Computed values

Q: What does r2SCAN give for cubic AlTaOs2(331) (space group Fm-3m)?
A: The surface energy is 3.46 J/m².

Task: estimate the HSE06, on the structure from r2SCAN+U result for ilmenite-type MnGeO3 (space group R-3).
Answer: electronic permittivity 3.87

Q: What does r2SCAN give for cubic OsGe (space group P213)?
A: The net magnetic moment is 0.00 μB per atom.

Q: What does Eliashberg theory (on r2SCAN's linear response, with PBEsol's spin-orbit correction) give for tetragonal BiAc4Te3 (space group I4/mmm)?
A: The Sommerfeld coefficient γ in r2SCAN, with any correction for spin-orbit coupling is 14.08 mJ/(mol K²), the superconducting temperature by anisotropic Eliashberg theory in r2SCAN, with any correction for spin-orbit coupling is 0.2 K, the electron-phonon coupling λ in r2SCAN, with any correction for spin-orbit coupling is 0.41, the superconducting temperature by isotropic Eliashberg theory in r2SCAN, with any correction for spin-orbit coupling is 0.2 K, the London penetration depth without defects in r2SCAN, with any correction for spin-orbit coupling is 54 nm and the coherence length without defects in r2SCAN, with any correction for spin-orbit coupling is 3716 nm.

Task: estimate the r2SCAN+DMFT at 600 K with a fixed double counting result for monoclinic Ga2Fe5Mn5 (space group C2/m).
Answer: daylight transmittance of a metal's 10 nm film by DMFT 21 %, paramagnet's gap in DMFT's optics 0.0 eV, weight of the conductivity under 0.5 eV by DMFT, as a share of the bands' 59 %, absorption coefficient at 5000 nm by DMFT 28.1 per μm, reflectance at 5000 nm by DMFT 84 % and solar absorptance of a flat surface by DMFT 35.3 %

Task: estimate the r2SCAN result for orthorhombic Zr3O (space group Cmmm).
Answer: shear modulus 80 GPa and Young's modulus 201 GPa

Task: estimate the r2SCAN result for SrNi3Ge2 (space group P63/mmc).
Answer: formation energy -0.46 eV per atom

Task: estimate the r2SCAN, from the optical spectrum result for orthorhombic Al2Pd5 (space group Ibam).
Answer: plasma energy of the free electrons 4.61 eV